Formula; Symmetry; System; Method; Remark; Result
a single Ir adatom at an A step (with a square microfacet), with Sb in every second site of its edge, of Ir(111); -; -; RPBE; "the same calculation in r2SCAN+rVV10 missed its lab check on barriers; the adatom is metastable, as it's lower once it enters or rearranges the surface; it may sink or react before it hops; the added element's arrangement is assumed"; "hopping barrier on the upper terrace 0.302 eV; hopping barrier along the step's foot 0.810 eV; barrier for descending the step by a hop, from its upper edge 0.788 eV; Ehrlich-Schwoebel barrier by a hop (descent saddle less terrace saddle) 0.410 eV; barrier for descending the step by exchange, from its upper edge 0.166 eV; Ehrlich-Schwoebel barrier by exchange (descent saddle less terrace saddle) -0.212 eV"
InGaZnO4; P2/m, no. 10; Si–O defect pair (Si_Ga–O_i), Ga and Zn ordered in rows, charge 0, spin 1/2, about C1 symmetry; r²SCAN on HSE06 geometries; this charge is never the stable one; "net spin on all the Ga atoms 0.00 electrons; net spin on all the In atoms 0.00 electrons; net spin on all the O atoms 1.00 electrons; net spin on all the Si atoms -0.01 electrons; net spin on all the Zn atoms 0.01 electrons"
the reaction SiCl2F2* → SiCl2F* + F* on Ni-terminated δ-Ni2Si(100) (axes b < a < c); -; -; harmonic transition-state theory on rev-vdW-DF2; "this method missed its lab check on barriers; the path may rise further; only an estimate, as no saddle converged; further bonds break past the saddle"; "log10 of the forward rate constant in s⁻¹ (200 °C) 10.9; log10 of the forward rate constant in s⁻¹ (300 °C) 11.1; log10 of the forward rate constant in s⁻¹ (400 °C) 11.3; log10 of the backward rate constant in s⁻¹ (300 °C, per site at unit coverages) 8.5; log10 of the reaction probability per collision from the gas (300 °C) -0.1"
antipolar orthorhombic (Pbca) Hf0.5Zr0.5O2 with Al on 12.5% of the cation sites, Si on 6.25% of the cation sites and compensating vacancies on 3.12% of the O sites; -; stress-free, one quasi-random Hf13Zr13Al4Si2O62 cell; HSE06 on r²SCAN+rVV10 geometries; "not checked against measurements; the polar phase is strongly distorted"; "highest filled level relative to the polar Pca21 phase's (aligned at the anions) -0.09 eV; lowest empty level relative to the polar Pca21 phase's (aligned at the anions) 0.50 eV"